DFT results

| Formula | Space group | Theory | Theoretical energy band gap [eV] | experimental value |
|---|---|---|---|---|
| NaCa<sub>4</sub>(BO<sub>3</sub>)<sub>3</sub> | Ama2 | r²SCAN | 4.9 | - |
| BiCl<sub>2</sub>F | Pnma | r2SCAN+rVV10 | 3.4 | - |
| β-Ga<sub>2</sub>O<sub>3</sub> | C2/m | HSE | 4.2 | band gap 4.85 eV (β, approximate) |
| Si<sub>2</sub>ON<sub>2</sub> | C2/c | HSE | 6.6 | - |
| Rb<sub>6</sub>OSe<sub>2</sub> | P-3m1 | HSE06+D3 | 2.9 | - |
| SrMgHF<sub>3</sub> | Cmc2<sub>1</sub> | HSE | 6.8 | - |
| wulfenite (PbMoO<sub>4</sub>) | - | G0W0 with spin-orbit coupling | 4.2 | - |
| Cs<sub>2</sub>PdCl<sub>4</sub>F | I4/mmm | HSE | 1.8 | - |
| HfZrS | P-6m2 | GGA-PBEsol | 0.0 | - |
| LaBiMoO6 | Pcca | r²SCAN | 2.8 | - |
| MgMnSeS | Pna21 | HSE | 3.7 | - |
| Na<sub>3</sub>O(NO<sub>2</sub>) | Cmm2 | HSE | 2.4 | - |